First-principles data

- decomposition of surface-bound SiI3CH2CHCH2 to surface-bound CH2CHCH2 and SiI3 on silicon-terminated NiSi2(111): harmonic transition-state theory on optB88-vdW//rev-vdW-DF2 (remark: the same calculation in rev-vdW-DF2 missed its lab check on barriers; only an estimate, as no saddle converged) log10 of the forward rate constant in s⁻¹ (200 °C) 3.5, log10 of the forward rate constant in s⁻¹ (300 °C) 5.5, log10 of the forward rate constant in s⁻¹ (400 °C) 6.8, log10 of the backward rate constant in s⁻¹ (300 °C, per site at unit coverages) -0.8, log10 of the reaction probability per collision from the gas (300 °C) -2.5
- surface reaction CH3OH* + I* ⟶ CH3O* + HI* on the Mo(110) slab: harmonic transition-state theory on optB88-vdW//rev-vdW-DF2 (remark: the same calculation in rev-vdW-DF2 missed its lab check on barriers) log10 of the forward rate constant in s⁻¹ (200 °C, per site at unit coverages) 0.7, log10 of the forward rate constant in s⁻¹ (300 °C, per site at unit coverages) 2.7, log10 of the forward rate constant in s⁻¹ (400 °C, per site at unit coverages) 4.1, log10 of the backward rate constant in s⁻¹ (300 °C, per site at unit coverages) 9.5
- the reaction SiF2I* → SiF2* + I* on Ni-terminated δ-Ni2Si(100) (axes b < a < c): harmonic transition-state theory on r2SCAN+rVV10//rev-vdW-DF2 (remark: the same calculation in rev-vdW-DF2 missed its lab check on barriers; a bond is so stretched that an adsorbate may be little more than its pieces) log10 of the forward rate constant in s⁻¹ (200 °C) 10.0, log10 of the forward rate constant in s⁻¹ (300 °C) 10.4, log10 of the forward rate constant in s⁻¹ (400 °C) 10.8
- surface decomposition of MoOBr3* to MoBr3* + O* on the Si termination of Mo3Si(110): harmonic transition-state theory on optB88-vdW//rev-vdW-DF2 (remark: the same calculation in rev-vdW-DF2 missed its lab check on barriers) log10 of the forward rate constant in s⁻¹ (200 °C) 4.5, log10 of the forward rate constant in s⁻¹ (300 °C) 6.1, log10 of the forward rate constant in s⁻¹ (400 °C) 7.2, log10 of the backward rate constant in s⁻¹ (300 °C, per site at unit coverages) 4.4
- SiH(CH3)3* dissociation to Si(CH3)3* + H* at the (111) surface of iridium: harmonic transition-state theory on rev-vdW-DF2 (remark: this method missed its lab check on barriers; the path may rise further; it probably has a faster way to split; only an estimate, as no saddle converged) log10 of the forward rate constant in s⁻¹ (200 °C) 10.6, log10 of the forward rate constant in s⁻¹ (300 °C) 10.9, log10 of the forward rate constant in s⁻¹ (400 °C) 11.1, log10 of the backward rate constant in s⁻¹ (300 °C, per site at unit coverages) -0.6, log10 of the reaction probability per collision from the gas (300 °C) -0.6
- surface reaction BC(ads) → B(ads) + C(ads) on Ru(10-15): harmonic transition-state theory on RPBE//rev-vdW-DF2 log10 of the forward rate constant in s⁻¹ (200 °C) 2.6, log10 of the forward rate constant in s⁻¹ (300 °C) 4.4, log10 of the forward rate constant in s⁻¹ (400 °C) 5.6, log10 of the backward rate constant in s⁻¹ (300 °C, per site at unit coverages) 2.8
- the reaction Rh(CH3CH(CH2)CH3)Cl2* → Rh(CH3C(CH2)CH3)Cl2* + H* on Al/Rh-terminated RhAl(110): harmonic transition-state theory on rev-vdW-DF2 (remark: this method missed its lab check on barriers; the saddle is mainly another motion than the bond's breaking; further bonds break past the saddle) log10 of the forward rate constant in s⁻¹ (200 °C) 10.5, log10 of the forward rate constant in s⁻¹ (300 °C) 10.9, log10 of the forward rate constant in s⁻¹ (400 °C) 11.2, log10 of the backward rate constant in s⁻¹ (300 °C, per site at unit coverages) 6.1
- SiH2I2* dissociation to SiHI2* and H* on the Ni/Si-terminated NiSi(111) surface with 2.6 preadsorbed Si atoms per nm², 1.16 nm² surface supercell: harmonic transition-state theory on RPBE//rev-vdW-DF2 (remark: DFT didn't follow the whole path; the reactant is unbound in this method, so this means little) log10 of the forward rate constant in s⁻¹ (200 °C) 7.0, log10 of the forward rate constant in s⁻¹ (300 °C) 7.8, log10 of the forward rate constant in s⁻¹ (400 °C) 8.4
- dissociation of adsorbed Al(CH3)2Br into adsorbed Al(CH3)2 and Br on the Al/Sc-terminated Al3Sc(111) surface: harmonic transition-state theory on r2SCAN+rVV10//rev-vdW-DF2 (remark: the same calculation in rev-vdW-DF2 missed its lab check on barriers; the saddle is mainly another motion than the bond's breaking) log10 of the forward rate constant in s⁻¹ (200 °C) 10.2, log10 of the forward rate constant in s⁻¹ (300 °C) 10.6, log10 of the forward rate constant in s⁻¹ (400 °C) 10.8, log10 of the backward rate constant in s⁻¹ (300 °C, per site at unit coverages) 8.0, log10 of the reaction probability per collision from the gas (300 °C) 0.0
- cleavage of adsorbed SiHOC(CF3)(CHC(CF3)(O)) into surface-bound hexafluoroacetylacetonate and SiH on the (211) face of rhodium, hfac: hexafluoroacetylacetonate: harmonic transition-state theory on optB88-vdW//rev-vdW-DF2 (remark: the same calculation in rev-vdW-DF2 missed its lab check on barriers; a lower path, on which other bonds change too, may exist; the saddle is mainly another motion than the bond's breaking) log10 of the forward rate constant in s⁻¹ (200 °C) 1.5, log10 of the forward rate constant in s⁻¹ (300 °C) 3.4, log10 of the forward rate constant in s⁻¹ (400 °C) 4.7, log10 of the backward rate constant in s⁻¹ (300 °C, per site at unit coverages) 0.5
- TiCl4* + SiCl3* → TiCl3* + SiCl4* on C54-TiSi2(111) (Si termination): harmonic transition-state theory on optB88-vdW//rev-vdW-DF2 (remark: the same calculation in rev-vdW-DF2 missed its lab check on barriers; further bonds break past the saddle) log10 of the forward rate constant in s⁻¹ (200 °C, per site at unit coverages) 2.9, log10 of the forward rate constant in s⁻¹ (300 °C, per site at unit coverages) 4.6, log10 of the forward rate constant in s⁻¹ (400 °C, per site at unit coverages) 5.9, log10 of the backward rate constant in s⁻¹ (300 °C, per site at unit coverages) 9.0
- surface decomposition of TiH(CH3)Cl2* to Ti(CH3)Cl2* + H* on the Al termination of Al3Ti(110): harmonic transition-state theory on r2SCAN+rVV10//rev-vdW-DF2 (remark: the same calculation in rev-vdW-DF2 missed its lab check on barriers) log10 of the forward rate constant in s⁻¹ (200 °C) 5.2, log10 of the forward rate constant in s⁻¹ (300 °C) 6.7, log10 of the forward rate constant in s⁻¹ (400 °C) 7.8